First-principles data

DFT (PBEsol) predicts that substitutional Au on the Pt site (6-fold site) in PuPt₅ (F-43m, no. 216) (1 out of 20) (remark: not the ground state; doubtful) has a cell spin magnetic moment of 15.62 μ_B.
r2SCAN meta-GGA predicts that a neutral Ga-on-P antisite (next to 2 Ga and 2 In) in In6Ga2P3As5 (P1) (32-atom cell) (remark: doubtful: the moment doesn't fit the electron count, so bands are partly filled on this k-mesh) has a cell spin magnetic moment of 0.560 μ_B and a highest spin magnetic moment among all atomic sites of 0.075 μ_B.
r2SCAN meta-GGA predicts that a neutral vacancy on the Cr sublattice in RbCrC₂O₆ (R-3, no. 148) (simulation box of 40 atoms) has a cell spin magnetic moment of 6 μ_B and a highest spin magnetic moment among all atomic sites of 2.128 μ_B.
DFT (PBEsol) gives a neutral vacancy on the Sr sublattice in BaSrSi (F-43m, no. 216) (simulation box of 24 atoms) (remark: doubtful: the moment doesn't fit the electron count, so bands are partly filled on this k-mesh) a cell spin magnetic moment of 0.666 μ_B and a highest spin magnetic moment among all atomic sites of 0.078 μ_B.
HSE06 hybrid DFT gives neutral antisite Sb on the Pd sublattice (site 1 of 4) in Cr₂Pd₉Sb (P4/mmm, no. 123) (simulation box of 24 atoms) (remark: doubtful) a cell spin magnetic moment of 15.14 μ_B.
DFT (PBEsol) gives a neutral vacancy on the Sb sublattice (site 1 of 2) in Al₄PAsSb₂ (R3m, no. 160) (simulation box of 32 atoms) (remark: doubtful: the moment doesn't fit the electron count, so bands are partly filled on this k-mesh) a cell spin magnetic moment of 0.557 μ_B and a highest spin magnetic moment among all atomic sites of 0.033 μ_B.
DFT (PBEsol) gives substitutional I on the Se site (site 4 of 5) in Hf₄ZrS₅Se₅ (P3m1, no. 156) (1 out of 15) (remark: doubtful) a cell spin magnetic moment of 0.000 μ_B and a highest spin magnetic moment among all atomic sites of 0.000 μ_B.
PBEsol+U predicts that a neutral Tl vacancy in LiTl2FeF6 (Fm-3m) (40-atom cell) (remark: doubtful: the moment doesn't fit the electron count, so bands are partly filled on this k-mesh) has a cell spin magnetic moment of 19.6 μ_B and a highest spin magnetic moment among all atomic sites of 4.242 μ_B.
r2SCAN meta-GGA gives substitutional S on the Br site in LiBrF₄ (I-4, no. 82) (x_S = 12.5%) a cell spin magnetic moment of 1 μ_B and a highest spin magnetic moment among all atomic sites of 0.340 μ_B.
DFT (PBEsol) predicts that substitutional Au on the Ga site (site 1 of 3) in Ga₇Te₁₀ (R32, no. 155) (1 out of 14) (remark: doubtful) has a cell spin magnetic moment of 0.154 μ_B and a highest spin magnetic moment among all atomic sites of 0.014 μ_B.
DFT (PBEsol) predicts that a neutral vacancy on the P sublattice (next to 1 Al and 3 In) in InGaAl₂P₄ (R3m, no. 160) (simulation box of 32 atoms) (remark: doubtful) has a cell spin magnetic moment of 0.092 μ_B and a highest spin magnetic moment among all atomic sites of 0.009 μ_B.
PBEsol+D3(BJ) predicts that substitutional Si on the Ga site (site 3 of 3) in Ga₅AlP₆ (P-4m2, no. 115) (1 out of 20) (remark: doubtful) has a cell spin magnetic moment of 0.400 μ_B and a highest spin magnetic moment among all atomic sites of 0.036 μ_B.